Simulation summary

Formula  Theory  Remark  Result
Ga3Zr/a-HfO2 stack  r²SCAN  a learned potential made the glass; this method failed a lab check: effective work function on HfO₂  effective work function (EWF) 3.78 eV
Ni3S2(10-11) [R32]/In(101) [I4/mmm] interface  r2SCAN+rVV10  -  work of separation W_sep 1.19 J/m2; shortest nearest-neighbor distance across the interface 2.66 Å; contact potential difference (CPD) 0.722 eV